DFT results

When a peroxide center from intrinsic hole trapping (q = +2) in amorphous indium-gallium-zinc oxide with a metal atom ratio of 2:1:3 (in the few-Å vicinity of a VBM O atom, initially threefold coordinated (Zn 1.93 Å, In 2.04 Å, In 2.07 Å), electron chemical potential at the CBM, w.r.t. the pristine film) is calculated with r²SCAN (remark: a learned potential made the glass; not checked against measurements, and a related check on crystals missed; one site in one model; the holes would rather be in the valence band), the formation energy (charge +2) is 2.50 eV. When low-density amorphous InGaZnO4 (mass density 5.24 g/cm³) containing an Cl_i defect (for E_F at the CB minimum and ½Cl2 as the reservoir, at the position where Cl settles at charge -1 as chloride, with bond distances of 2.47 Å to Zn and of 2.64 and 2.71 Å to In) is calculated with HISS (remark: a learned potential made the glass; not checked against measurements; one site in one model), the formation energy (charge -1) is -1.89 eV. When cyclo[C(CH2CH3)(O)CHCHCHCH] adsorbed on Ir(211) is calculated with rev-vdW-DF2 (remark: this method missed its lab check), the formation energy (against CH4(g), H2O(g) and H2(g)) is 4.80 eV. When AlI2 on Mo(321) is calculated with RPBE//rev-vdW-DF2 (remark: the same calculation in rev-vdW-DF2 missed its lab check; a bond is so stretched that an adsorbate may be little more than its pieces; some starts fell apart, so it may be short-lived), the formation energy (against Al(s), HI(g) and H2(g)) is -3.71 eV. We ran r2SCAN+rVV10//rev-vdW-DF2 on OC(O)CC(O)CF2O on Cu(111) (remark: the same calculation in rev-vdW-DF2 missed its lab check) and found that its formation energy (against H2O(g), CH4(g), HF(g) and H2(g)) is 8.79 eV. We ran optB88-vdW//rev-vdW-DF2 on CCHO adsorbed on Ru(10-11) (remark: the same calculation in rev-vdW-DF2 missed its lab check) and found that its formation energy (against CH4(g), H2O(g) and H2(g)) is 1.76 eV. When an O vacancy near the interface of Al2O3 on 4H-SiC(0001) (0.8 Å into the amorphous Al2O3 from interface 1, the Si face, (0001), of 4H-SiC against Al2O3, at a site bonded to 1 Al + 1 Si, Fermi level at the VBM of 4H-SiC, against O2 molecules) is calculated with HSE (remark: one site in one model; includes a wider rearrangement of the stack; not checked against measurements), the formation energy (charge 0) is 5.49 eV. When cyclo-C(CH2CH3)CH2CH2CH2CH2_ads at the Co(0001) surface is calculated with r2SCAN+rVV10//rev-vdW-DF2 (remark: the same calculation in rev-vdW-DF2 missed its lab check), the formation energy (against CH4(g) and H2(g)) is 5.64 eV. When missing O atom near the interface of amorphous HfO2 with amorphous InGa3Zn2O8 (a-HfO2 side, 1.0 Å from interface 1, site with 3 Hf nearest neighbors, Fermi level at the valence band maximum of a-InGa3Zn2O8, O2 molecule reference) is calculated with r²SCAN (remark: one site in one model; not checked against measurements), the formation energy (charge +1) is 3.59 eV and the formation energy (charge 0) is 6.67 eV. We ran PBEsol on r2SCAN geometries on V_{Al}⁰ in TiAl3 [I4/mmm] (Δμ_i ≤ 0 and vacancy E_f ≥ 0 as the only bounds on the rich limits, no limits from other compounds) (remark: not checked against measurements) and found that its formation energy (Ti-rich) is 2.02 eV and its formation energy (Al-rich) is 2.55 eV. When Mo(CH3NCH2)(N(CH3)2) adsorbed on Si-terminated hexagonal MoSi2(10-11) is calculated with rev-vdW-DF2 (remark: this method missed its lab check), the formation energy (against Mo(s), CH4(g), NH3(g) and H2(g)) is 2.90 eV. We ran HISS on interstitial Cl in amorphous In-Ga oxide (In:Ga = 1:5) (at a site where it rests at charge -1 as a chloride ion, with Cl bonded to Ga at 2.43 Å, Fermi level at the conduction band minimum, against ½Cl2) (remark: a learned potential made the glass; not checked against measurements; one site in one model) and found that its formation energy (charge -1) is -1.97 eV. We ran r2SCAN+rVV10//rev-vdW-DF2 on Ti(N(CH3)2)2 adsorbed on Si/Ti-terminated C54-TiSi2(131) (axes a < b < c) (remark: the same calculation in rev-vdW-DF2 missed its lab check) and found that its formation energy (against Ti(s), CH4(g), NH3(g) and H2(g)) is 0.10 eV. When interstitial H near the interface of amorphous SiO2 on amorphous InGaZnO4 (0.6 Å into the amorphous InGaZnO4 from interface 2, bonded to 1 O at charge +1, bonded to 1 O at charge -1, Fermi level at the VBM of amorphous InGaZnO4, against H2 molecules) is calculated with HSE (remark: one site in one model; probably a metastable form; not checked against measurements), the formation energy (charge 0) is 2.37 eV. When CH3CHNHCH3 on Rh(111) is calculated with optB88-vdW//rev-vdW-DF2 (remark: the same calculation in rev-vdW-DF2 missed its lab check), the formation energy (against CH4(g), NH3(g) and H2(g)) is 1.27 eV. When self-trapped holes (a peroxide at charge +2) in amorphous Ga-Zn oxide (Ga:Zn = 1:5) (on atoms within a few Å of an O site at the top of the valence band, originally bonded to Zn at 1.93 Å, Zn at 2.01 Å, Zn at 2.04 Å, Zn at 2.08 Å, Fermi level at the conduction band minimum, against the perfect film) is calculated with HISS (remark: a learned potential made the glass; not checked against measurements, and a related check on crystals missed; one site in one model), the formation energy (charge +2) is 4.97 eV. We ran rev-vdW-DF2 on adsorbed Ni(CH2CHCH2)(CH2CCH2) on Si-terminated NiSi2(111) (remark: this method missed its lab check) and found that its formation energy (against Ni(s), CH4(g) and H2(g)) is 4.91 eV. We ran optB88-vdW//rev-vdW-DF2 on cyclo[CH2CH2CH2CH2CH2CH]* on Al-terminated RuAl(100) (remark: the same calculation in rev-vdW-DF2 missed its lab check) and found that its formation energy (against CH4(g) and H2(g)) is 3.58 eV. When molecular H2 at an interstitial site in a-In-Zn-O (In:Zn atomic ratio 1:1) (void-adjacent sites (mean), Fermi energy at the CB minimum, w.r.t. H2 gas) is calculated with DD-PBE0 (remark: a learned potential made the glass; not checked against measurements), the formation energy (charge 0, where H2 stays whole) is 0.28 eV. When AlH(CH3) on the Al-terminated (001) surface of θ-phase CuAl2 is calculated with RPBE//rev-vdW-DF2 (remark: the same calculation in rev-vdW-DF2 missed its lab check), the formation energy (against Al(s) and CH4(g)) is 0.23 eV. We ran optB88-vdW//rev-vdW-DF2 on Ti(N(CH3)2)Cp adsorbed on N/Ti-terminated TiN(100) (remark: the same calculation in rev-vdW-DF2 missed its lab check) and found that its formation energy (against Ti(s), CH4(g), NH3(g) and H2(g)) is 4.61 eV. We ran DD-PBE0 on molecular N2 at an interstitial site in a-In-Zn-O (In:Zn atomic ratio 1:2) (cavity-adjacent position occupied in the 0 charge state by molecular N2, both N atoms uncoordinated by metal, ε_F at the CBM, chemical potential taken from N2 gas) (remark: a learned potential made the glass; not checked against measurements; without dispersion; one site in one model) and found that its formation energy (charge 0) is 1.10 eV. When CHCHCHCCH adsorbed on Si-terminated CoSi2(111) is calculated with rev-vdW-DF2 (remark: this method missed its lab check), the formation energy (against CH4(g) and H2(g)) is 5.45 eV. We ran r2SCAN+rVV10//rev-vdW-DF2 on SiHBr2 on the Sc/Si-terminated ScSi(010) surface (c < a < b setting) (remark: the same calculation in rev-vdW-DF2 missed its lab check; the program warned about an electronic state; an adsorbate has partly split; some starts fell apart, so it may be short-lived) and found that its formation energy (against HBr(g), SiH4(g) and H2(g)) is -3.72 eV.